DFT results

With PBEsol, we obtain for a 2D sheet of HfSSe (bilayer, one layer rotated by 180°, Se directly above Hf) (remark: doubtful) an ionisation energy of 5.9 eV. Calculations on a 2D sheet of Po$_{2}$Bi$_{2}$S (parallel-stacked bilayer, Po on top of S) with MS0 yield an ionisation energy of 4.8 eV. Calculations on a sheet of ZrSeHI (two layers, parallel, Se over Zr) with HLE17 (remark: doubtful) yield an ionisation energy of 4.5 eV. Calculations on a 2D sheet of ordered AgBr$_{0.5}$I$_{0.5}$ (two stacked monolayers, same orientation, iodine over hollow sites) with rev-vdW-DF2 (remark: doubtful) yield an ionisation energy of 6.3 eV. With r2SCAN+D3(BJ), we obtain for a 2D sheet of ordered Ga$_{0.5}$Al$_{0.5}$Se$_{0.5}$S$_{0.5}$ (parallel-stacked bilayer, Se on top of S) (remark: doubtful) an ionisation energy of 5.1 eV. With HSE12s, we obtain for a 2D sheet of Te$_{2}$Se (bilayer, one layer rotated by 180°, Te directly above Se) (remark: doubtful) an ionisation energy of 5.9 eV. With r2SCAN+rVV10, we obtain for a sheet of PbSnSe2 (remark: doubtful) an ionisation energy of 5.9 eV. With HISS, we obtain for a 2D sheet of nickel dioxide (two stacked monolayers, same orientation, oxygen above deeper-lying oxygen) an ionisation energy of 10.5 eV. Calculations on a 2D sheet of VSe$_{2}$H (parallel-stacked bilayer, Se on top of V) with rVV10 yield an ionisation energy of 5.6 eV. Calculations on a 2D sheet of PbZnSeTe (bilayer, one layer rotated by 180°, Se directly above Zn) with HISS (remark: doubtful) yield an ionisation energy of 6.0 eV. With SCAN+rVV10, we obtain for a 2D sheet of PbAt$_{2}$ (parallel-stacked bilayer, At on top of Pb) an ionisation energy of 6.0 eV. With r2SCAN+D3(BJ), we obtain for a 2D sheet of Mg$_{2}$Ga$_{2}$S$_{5}$ (two stacked monolayers, same orientation, sulfur above deeper-lying sulfur) an ionisation energy of 5.7 eV. With HSE06+D3, we obtain for a 2D sheet of gallium selenide (bilayer, 0° twist, Se atop Se) an ionisation energy of 6.1 eV. With r2SCAN, we obtain for a 2D sheet of silicon phosphide (bilayer, 0° twist, P atop P) an ionisation energy of 5.9 eV. Calculations on a 2D sheet of boron monoselenide (parallel-stacked bilayer, Se on top of B) with HISS yield an ionisation energy of 6.4 eV. Calculations on a 2D sheet of CaTlSCl with LAK (remark: doubtful) yield an ionisation energy of 7.4 eV. Calculations on a 2D sheet of Po$_{3}$Bi$_{2}$ (bilayer, 0° twist, Po atop Po) with TM yield an ionisation energy of 4.6 eV. With r2SCAN+D3(BJ), we obtain for a 2D sheet of scandium(III) selenide (bilayer, one layer rotated by 180°, Se over deeper-lying Se) an ionisation energy of 6.6 eV. Calculations on a sheet of LaFI2 (two layers, turned 180°, I over F) with vdW-DF-cx yield an ionisation energy of 6.5 eV. With rVV10, we obtain for a 2D sheet of Ca$_{2}$In$_{2}$S$_{5}$ (two monolayers stacked with a 180° twist, sulfur above sulfur) an ionisation energy of 5.8 eV. Calculations on a 2D sheet of SrH$_{2}$S$_{2}$ (parallel-stacked bilayer, H on top of Sr) with r2SCAN+D3(BJ) yield an ionisation energy of 5.5 eV. Calculations on a 2D sheet of CaMgSbI (bilayer, one layer rotated by 180°, I directly above Ca) with rVV10 yield an ionisation energy of 5.2 eV. Calculations on a sheet of SnAt2 (two layers, parallel, At over At) with r2SCAN yield an ionisation energy of 5.4 eV. Calculations on a sheet of SnGeTe2 with rSCAN (remark: doubtful) yield an ionisation energy of 4.9 eV.